Computed values

ordered Cd0.25Zn0.75S (P-43m, No. 215), (2 1 0) surface plane, a half-occupied layer of Zn termination above S, Zn (out of CdZn) and S, from the bulk band edges by r²SCAN => electron affinity 3.74 eV
Cs3SbS4·H2O (P21/c, No. 14), (1 0 0) surface plane, S termination above Cs, from the bulk band edges by HSE06 => electron affinity 2.37 eV
Ba3SrNb2O9 (P-3m1, No. 164), (01-11) surface plane, Ba termination above O, from the bulk band edges by HSE06 => electron affinity 0.30 eV
Sr3AlSb3 (Cmce, No. 64), (0 0 1) surface plane, Sr termination above 2 Sr, from the bulk band edges by HSE06 => electron affinity 2.71 eV
ZnAl4O7 (C2/c, No. 15), (1 0 0) surface plane, a half-occupied layer of ZnO termination above AlO2, from the bulk band edges by HSE06 => electron affinity 2.53 eV
manganese(II) metasilicate clinopyroxene, (0 1 0) surface plane, MnO2 termination above Mn, from the bulk band edges by r2SCAN+U => electron affinity 2.67 eV
CuCo4GaS8 (F-43m, No. 216), (1 1 0) surface plane, CuCo2GaS4 termination above 2 S, from the bulk band edges by r²SCAN => electron affinity 4.74 eV
Na2Ir(OH)6 (P-1), (001) surface, ending in OH over Na, from the bulk band edges by HSE06 => electron affinity 2.17 eV
BaGaAlSe4 (P4/nbm, No. 125), (1 1 0) surface plane, a half-occupied layer of Ba termination above Se, from the bulk band edges by HSE06 => electron affinity 1.68 eV
Ba2InIrO6 (C2/m), (20-1) surface, ending in In over Ba, from the bulk band edges by HSE06 => electron affinity 3.40 eV
Ba3Sr4O7 (Immm, No. 71), (0 0 1) surface plane, a half-occupied layer of BaO termination above SrO, from the bulk band edges by r²SCAN => electron affinity 0.24 eV
rooseveltite (bismuth orthoarsenate), (0 1 1) surface plane, O termination above O and BiAs, from the bulk band edges by r²SCAN => electron affinity 3.98 eV
In2(C2O4)(SeO3)2·4H2O (P-1), (001) surface, ending in O over O and H, from the bulk band edges by r2SCAN+rVV10 => electron affinity 3.09 eV
G-lanthanum pyrosilicate, (1 0 -2) surface plane, La termination above 2 O, from the bulk band edges by r²SCAN => electron affinity -0.38 eV
SrLaMgTaO6 (Pc), (010) surface, ending in O over O and La, from the bulk band edges by HSE06 => electron affinity 1.62 eV
Rb4Fe2S5 (P-1, No. 2), (0 1 -1) surface plane, Rb termination above 2 Rb, from the bulk band edges by HSE06 => electron affinity 1.67 eV
LiEu4(CN2)3I3 (P63/mmc, No. 194), (11-21) surface plane, N termination above C (out of LiC3) and N, from the bulk band edges by r²SCAN => electron affinity 2.40 eV
germanium ditelluride (I-42d, No. 122), (1 0 1) surface plane, a half-occupied layer of Te termination above Te and Ge, from the bulk band edges by r2SCAN+rVV10 => electron affinity 4.46 eV
SrHfV2O8 (C2/m), (101) surface, ending in 2 O over 2 O and V, from the bulk band edges by r²SCAN => electron affinity 4.28 eV
scheelite-type zirconium(IV) silicate, (1 1 0) surface plane, 2 O termination above ZrSi, from the bulk band edges by r²SCAN => electron affinity 2.98 eV
CdSiN2 (Pna21, No. 33), (0 1 0) surface plane, N termination above CdSi, from the bulk band edges by HSE06 => electron affinity 3.41 eV
Ca2PdO4 (Pbam, No. 55), (1 1 0) surface plane, Ca termination above O and O, from the bulk band edges by r²SCAN => electron affinity 2.54 eV
ordered Sr1.5Ca0.5Ge (Ibam, No. 72), (1 2 1) surface plane, Sr termination above Sr and SrCa, from the bulk band edges by r²SCAN => electron affinity 1.77 eV
Cs2Ni(NO3)4 (P-1, No. 2), (0 0 1) surface plane, CsO termination above O, from the bulk band edges by r2SCAN+U => electron affinity 2.36 eV